1. wurtzite Al0.75Sc0.25N with Mg on 12.5% of the cation sites and compensating vacancies on 4.17% of the N sites, zero stress, single Al30Sc12Mg6N46 SQS, homogeneous polarization switching via the nonpolar h-BN-like phase: DFT-r2SCAN (remark: not checked against measurements) energy barrier for polarization reversal 70.4 meV per formula unit, energy of the switched state relative to the initial state, with the dopant sites unchanged 10.9 meV per formula unit
2. amorphous oxide of In and Zn in the atomic ratio 1:1, O atom (bonded to 3 In and 1 Zn; 3.86 Å from the defect) at interstitial H (charge -1; as a hydroxyl; nearest metals Zn at 2.4 Å, Zn at 2.6 Å, Zn at 2.7 Å, Zn at 2.7 Å and Zn at 2.9 Å): DFT-r2SCAN (remark: not checked against measurements; a learned potential made the glass; it may ionize in a larger cell; metals trap two of the electrons, and in HSE06 such forms are almost never as stable as charge +1; includes a lasting rearrangement of the glass; without the cell's charged background, about 0.2 eV higher per unit of positive charge; with the core hole its sign may differ) initial-state O 1s binding energy relative to the average for oxygen in the defect-free film -0.24 eV, initial-state contribution to the O 1s binding energy shift, referenced to the same atom with no defect present -0.20 eV